DFT results

Compound & Space group & Functional & Mean distance d$_{avg}$ of the 9 nearest atoms from the K site [angstrom] \\
\hline
ordered KSi$_{0.5}$Ge$_{0.5}$H$_{3}$ & Pm & r2SCAN & 2.875 \\